Calculated properties

## K2TaSbO6 (R-3m)
r2SCAN meta-GGA results
theoretical density: 6.31 g/cm^3
energy relative to competing phases: 25 meV/atom
E_coh: 5.26 eV atom⁻¹

## Li5(O2)F3 (P-1)
r2SCAN meta-GGA results
theoretical density: 2.48 g/cm^3
E_coh: 4.03 eV atom⁻¹

## Ca8Si19O40F12 (P1)
r2SCAN meta-GGA results
theoretical density: 2.65 g/cm^3
energy relative to competing phases: 52 meV/atom
E_coh: 6.19 eV atom⁻¹

## YInGa2 (P4/mmm)
r2SCAN meta-GGA results
theoretical density: 6.77 g/cm^3
energy relative to competing phases: 66 meV/atom
total DOS at the Fermi energy: 0.36 per eV per atom